Q: What does r2SCAN give for an O atom (bonded to 4 Zn; 3.04 Å from the defect) at interstitial H (charge -1; as H on metal; nearest metals Zn at 1.6 Å, Zn at 1.9 Å, In at 2.2 Å, Zn at 3.0 Å and Zn at 3.1 Å) in amorphous In-Zn oxide (In:Zn = 1:3) (remark: not checked against measurements; a learned potential made the glass; usually not the lowest form at this charge; without the cell's charged background, about 0.2 eV higher per unit of positive charge; with the core hole its sign may differ)?
A: The initial-state chemical shift of the O 1s binding energy from its mean in the defect-free film is 0.16 eV and the O 1s BE shift (initial state only, same atom, defective minus pristine) is -0.02 eV.

Task: estimate the r2SCAN result for an O atom (bonded to 3 In; 3.51 Å from the defect) at an O vacancy (charge +2; the missing O was bonded to 3 In; nearest metals In at 1.8 Å, In at 2.1 Å, In at 2.5 Å, In at 3.3 Å and Ga at 3.3 Å) in amorphous In-Ga oxide (In:Ga = 2:1) (remark: not checked against measurements; a learned potential made the glass; includes a lasting rearrangement of the glass; without the cell's charged background, about 0.2 eV higher per unit of positive charge; with the core hole its sign may differ).
Answer: initial-state chemical shift of the O 1s binding energy from its mean in the defect-free film -0.39 eV and O 1s BE shift (initial state only, same atom, defective minus pristine) -0.03 eV

Q: What does r2SCAN give for an O atom (bonded to 3 Ga; 2.68 Å from the defect) at an O vacancy with one H 2.9 Å away (charge -1; as H on metal; the missing O was bonded to 4 Ga; the metals nearest to the vacant site are Ga at 1.4 Å, Ga at 1.5 Å, Ga at 2.4 Å, Ga at 3.5 Å and Ga at 3.8 Å) in amorphous In-Ga oxide (In:Ga = 1:5) (remark: not checked against measurements; a learned potential made the glass; metals trap two of the electrons, and in HSE06 such forms are almost never as stable as charge +1; without the cell's charged background, about 0.2 eV higher per unit of positive charge; with the core hole its sign may differ)?
A: The initial-state chemical shift of the O 1s binding energy from its mean in the defect-free film is 0.17 eV and the O 1s BE shift (initial state only, same atom, defective minus pristine) is 0.05 eV.

Q: What does r2SCAN give for an O atom (bonded to 2 Ga and 2 Zn; 2.75 Å from the defect) at an O vacancy (charge +2; the missing O was bonded to 1 Ga and 2 Zn; nearest metals Zn at 2.1 Å, Ga at 2.1 Å, Zn at 2.9 Å, In at 2.9 Å and Ga at 3.1 Å) in amorphous InGaZnO4 (cooled at 3 K/ps) (remark: not checked against measurements; a learned potential made the glass; includes a lasting rearrangement of the glass; without the cell's charged background, about 0.2 eV higher per unit of positive charge; with the core hole its sign may differ)?
A: The initial-state chemical shift of the O 1s binding energy from its mean in the defect-free film is 0.19 eV and the O 1s BE shift (initial state only, same atom, defective minus pristine) is 0.04 eV.

Task: estimate the r2SCAN result for an O atom (bonded to 1 Ga and 3 Zn; 2.95 Å from the defect) at interstitial H (charge +1; as a hydroxyl; nearest metals Ga at 2.4 Å, Zn at 2.5 Å, Zn at 2.5 Å, Zn at 2.7 Å and Zn at 2.7 Å) in amorphous Ga-Zn-O with Ga:Zn = 1:2 (remark: not checked against measurements; a learned potential made the glass; includes a lasting rearrangement of the glass; without the cell's charged background, about 0.2 eV higher per unit of positive charge; with the core hole its sign may differ).
Answer: initial-state chemical shift of the O 1s binding energy from its mean in the defect-free film 0.48 eV and O 1s BE shift (initial state only, same atom, defective minus pristine) 0.05 eV

Q: What does r2SCAN give for an O atom (bonded to 1 In, 1 Ga and 2 Zn; 3.92 Å from the defect) at interstitial H (charge +1; as a hydroxyl; nearest metals Ga at 2.3 Å, In at 2.5 Å, In at 2.5 Å, Ga at 2.6 Å and Ga at 2.8 Å) in In-Ga-Zn oxide (amorphous, 1:4:1 metal atomic ratio) (remark: not checked against measurements; a learned potential made the glass; without the cell's charged background, about 0.2 eV higher per unit of positive charge; with the core hole its sign may differ)?
A: The initial-state chemical shift of the O 1s binding energy from its mean in the defect-free film is -0.15 eV and the O 1s BE shift (initial state only, same atom, defective minus pristine) is 0.22 eV.

Q: What does r2SCAN give for an O atom (neighbours Ga at 1.83 Å (which has 5 O), Ga at 1.84 Å (4 O), Zn at 2.11 Å (5 O)) in amorphous Ga-Zn oxide (Ga:Zn = 5:1) (defect-free, quenched sample 3) (remark: not checked against measurements; a learned potential made the glass)?
A: The initial-state chemical shift of the O 1s binding energy from its mean in the defect-free film is -0.10 eV.

Task: estimate the r2SCAN result for an O atom (bonded to 2 In and 1 Ga; 2.69 Å from the defect) at an O vacancy holding one H (charge +1; as H on metal; the missing O was bonded to 3 In; nearest metals In at 2.0 Å, In at 2.5 Å, In at 3.2 Å, In at 3.3 Å and Ga at 3.5 Å) in amorphous In-Ga-Zn oxide (In:Ga:Zn = 3:2:1) (remark: not checked against measurements; a learned potential made the glass; without the cell's charged background, about 0.2 eV higher per unit of positive charge; with the core hole its sign may differ).
Answer: initial-state chemical shift of the O 1s binding energy from its mean in the defect-free film 0.32 eV and O 1s BE shift (initial state only, same atom, defective minus pristine) 0.34 eV

Q: What does r2SCAN give for an O atom (bonded to 1 Ga and 2 Zn; to 1 Ga and 3 Zn without the defect; 2.48 Å from the defect) at an O vacancy holding one H (charge -1; as H on metal; the missing O was bonded to 2 Ga and 1 Zn; nearest metals Ga at 1.7 Å, Zn at 2.0 Å, Ga at 2.5 Å, Zn at 3.0 Å and Ga at 3.1 Å) in amorphous Ga-Zn-O with Ga:Zn = 2:1 (remark: not checked against measurements; a learned potential made the glass; metals trap two of the electrons; without the cell's charged background, about 0.2 eV higher per unit of positive charge; with the core hole its sign may differ)?
A: The initial-state chemical shift of the O 1s binding energy from its mean in the defect-free film is -0.42 eV and the O 1s BE shift (initial state only, same atom, defective minus pristine) is -0.48 eV.

Q: What does r2SCAN give for an O atom (bonded to 2 Ga and 1 Zn; to 2 Ga and 2 Zn without the defect; 2.82 Å from the defect) at an O vacancy holding one H (charge -1; as H on metal; the missing O was bonded to 1 In, 1 Ga and 1 Zn; nearest metals Ga at 1.6 Å, Zn at 1.7 Å, In at 2.5 Å, Zn at 3.2 Å and Ga at 3.2 Å) in In-Ga-Zn oxide (amorphous, 1:2:1 metal atomic ratio) (remark: not checked against measurements; a learned potential made the glass; metals trap two of the electrons, and in HSE06 such forms are almost never as stable as charge +1; without the cell's charged background, about 0.2 eV higher per unit of positive charge; with the core hole its sign may differ)?
A: The initial-state chemical shift of the O 1s binding energy from its mean in the defect-free film is -0.58 eV and the O 1s BE shift (initial state only, same atom, defective minus pristine) is -0.56 eV.

Task: estimate the r2SCAN result for an O atom (bonded to 1 In and 2 Ga; 2.70 Å from the defect) at an O vacancy holding two H (charge +2; as one H on metal and a hydroxyl; the missing O was bonded to 1 In and 2 Ga; nearest metals Ga at 1.9 Å, In at 1.9 Å, Ga at 3.1 Å, Ga at 3.2 Å and Ga at 3.6 Å) in In-Ga-Zn oxide (amorphous, 2:3:1 metal atomic ratio) (remark: not checked against measurements; a learned potential made the glass; includes a lasting rearrangement of the glass; without the cell's charged background, about 0.2 eV higher per unit of positive charge; with the core hole its sign may differ).
Answer: initial-state chemical shift of the O 1s binding energy from its mean in the defect-free film 0.13 eV and O 1s BE shift (initial state only, same atom, defective minus pristine) 0.16 eV

Task: estimate the r2SCAN result for an O atom (bonded to 4 Zn; to 1 In and 3 Zn without the defect; 3.14 Å from the defect) at interstitial H (charge -1; as a hydroxyl; nearest metals Ga at 2.5 Å, Zn at 2.7 Å, Ga at 2.8 Å, Zn at 2.9 Å and In at 2.9 Å) in amorphous In-Ga-Zn oxide (In:Ga:Zn = 1:3:6) (remark: not checked against measurements; a learned potential made the glass; metals trap two of the electrons, and in HSE06 such forms are almost never as stable as charge +1; includes a lasting rearrangement of the glass; without the cell's charged background, about 0.2 eV higher per unit of positive charge; with the core hole its sign may differ).
Answer: initial-state chemical shift of the O 1s binding energy from its mean in the defect-free film -0.01 eV and O 1s BE shift (initial state only, same atom, defective minus pristine) 0.58 eV